First-principles data

Task: estimate the GGA-PBEsol result for RhCaO₆Br (P312, No. 149).
Answer: average volume per atom 12.4 Å3/atom

Q: What does LDA give for Ni₂CoPtSi₈ (R-3m, No. 166) (at 6 gigapascals)?
A: The D(E) averaged from about 0.4 eV below to about 0.4 eV above EF is 0.215 states/eV per atom.

Q: What does MACE-MPA-0 (machine-learned potential) give for MoTl₄S₄ (P-43m, No. 215)?
A: The bulk elastic modulus is 16 GPa.

Task: estimate the HSE06+D3 result for C6H11NSe5 (P1) (at 2 GPa).
Answer: average volume per atom 11.5 Å3/atom

Q: What does r²SCAN give for Al₂Ga₂B₃As₇ (R3m, No. 160) (at 10 gigapascals)?
A: The average volume per atom is 17.2 Å3/atom.

Q: What does PET-MAD-S 1.6 (machine-learned potential) give for Y2Sc2BiS3 (Cmmm)?
A: The bulk elastic modulus is 85 GPa.

Q: What does HSE06@PBE give for Ga₂SeS (R3m, No. 160)?
A: The calculated Eg^dir is 2.067 eV.

Task: estimate the GGA-PBEsol result for Sn2MgO3 (Pmn21) (+2% biaxial strain in the (001) plane) (remark: doubtful).
Answer: n(589 nm) 3.048